DFT results

crystal	symmetry	theory	result
BaAu2Sn4	P42/mnm	r2SCAN meta-GGA	CIE L* 87; color coordinate a* 0.00; CIELAB b* (+ yellow, − blue) 1; chroma C* 1
Zn2Au2Ca3As4	P-3m1, #164	r2SCAN meta-GGA	shear modulus 34.9 GPa; elastic modulus 89.3 GPa; Poisson's ratio 0.28; theoretical density 6.49 g cm⁻³; bulk modulus −V(∂P/∂V) 64.2 GPa; A^U 0.40